Simulation summary

Mg5VO6 (space group C2/m), F substituting for O (site 2 of 2), 1 in 18 by hybrid DFT (HSE06) => substitution energy 2.69 eV
CN2O2Yb2 (space group P-3m1, trigonal), S substituting for N, substituted fraction x = 1/8 by hybrid DFT (HSE06) (remark: doubtful: it includes the strain energy of another functional's geometry) => substitution energy -0.45 eV
Pt2In3 (space group P-3m1), Tl substituting for In (11-fold site), 1 in 18 by hybrid DFT (HSE06) => substitution energy 0.95 eV
1T-HfTe2 (space group P-3m1), Pd substituting for Hf, 1 in 9 by DFT (r2SCAN) (remark: doubtful: it includes the strain energy of another functional's geometry) => substitution energy 2.69 eV
Pd4V3 (space group Cmmm, orthorhombic), Zn substituting for Pd (15-fold site), substituted fraction x = 1/16 by hybrid DFT (HSE06) (remark: doubtful: it includes the strain energy of another functional's geometry) => substitution energy -0.53 eV
HgSe2Te, As substituting for Se in a sheet, substituted fraction x = 1/24 by r²SCAN+D3(BJ)-ATM => substitution energy 0.99 eV
Cu2Se4SnZn (space group I-42m, tetragonal), vanadium substituting for Cu, substituted fraction x = 1/8 by hybrid DFT (HSE06) (remark: doubtful: it includes the strain energy of another functional's geometry) => substitution energy 0.32 eV
1T-PtS2, Hf substituting for Pt, substituted fraction x = 1/9 by r²SCAN+rVV10 => substitution energy -3.37 eV
AgCu2PS4 (space group Pmn21), Ti substituting for P, 1 in 4 by r²SCAN+D3(BJ) => substitution energy -2.53 eV
Ge2Sc3 (space group R-3, rhombohedral), Ta substituting for Sc (13-fold site), substituted fraction x = 1/18 by optB88-vdW (remark: doubtful: it includes the strain energy of another functional's geometry) => substitution energy 1.40 eV
Al3PdZr2 (space group R-3m, rhombohedral), Y substituting for Zr, substituted fraction x = 1/8 by hybrid DFT (HSE06) => substitution energy 0.27 eV
B1 PbTe, Ta substituting for Pb, substituted fraction x = 1/16 by MACE-MPA-0 (machine-learned potential) => substitution energy 2.04 eV
C2Hf3N2Zr (space group R3m, rhombohedral), B substituting for C (next to 3 Hf and 3 Zr), substituted fraction x = 1/8 by r²SCAN+D3(BJ) => substitution energy 1.04 eV
BiGaO3 (space group Pmc2_1, orthorhombic), Mg substituting for Bi, substituted fraction x = 1/6 by DFT (PBEsol) => substitution energy -0.99 eV
ClHgIn (space group I4/mmm, tetragonal), Cd substituting for In, substituted fraction x = 1/10 by r²SCAN+SOC (remark: doubtful: it includes the strain energy of another functional's geometry) => substitution energy 0.49 eV
Ca6Mg2Sr (space group P4/mmm, tetragonal), La substituting for Ca (site 2 of 3), substituted fraction x = 1/24 by DFT (r2SCAN) => substitution energy 0.31 eV
CNi3Zn (space group Pm-3m, cubic), Si substituting for C, substituted fraction x = 1/8 by MACE-MPA-0 (machine-learned potential) => substitution energy 0.75 eV
CdSe2Te2Zn3 (space group P3m1, trigonal), Hg substituting for Cd, substituted fraction x = 1/4 by SevenNet-0 (machine-learned potential) => substitution energy 0.69 eV
GeNi2 (space group P6_3/mmc, hexagonal), As substituting for Ge, substituted fraction x = 1/12 by hybrid DFT (HSE06) (remark: doubtful: it includes the strain energy of another functional's geometry) => substitution energy 0.16 eV
La4SbSi2 (space group I-42d, tetragonal), Cu substituting for Si, substituted fraction x = 1/8 by DFT (r2SCAN) => substitution energy 1.90 eV
stannite-type CuInS4Zn2, Hg substituting for Zn, substituted fraction x = 1/8 by MS-PBEl (remark: doubtful: it includes the strain energy of another functional's geometry) => substitution energy 1.39 eV
BiCu2O2Se2Y (space group P4mm, tetragonal), P substituting for Se (site 1 of 2), substituted fraction x = 1/8 by DFT (r2SCAN) => substitution energy 1.04 eV
A15 V3Au (space group Pm-3n), Co substituting for Au, 1 in 8 by rev-vdW-DF2 (remark: doubtful: it includes the strain energy of another functional's geometry) => substitution energy -0.49 eV
Mo4S4Se3Te (space group P1, triclinic), As substituting for S (site 1 of 4), substituted fraction x = 1/8 by rVV10 (remark: doubtful: it relaxed to a cell whose proportions differ from the given one's by over 8%) => substitution energy 1.59 eV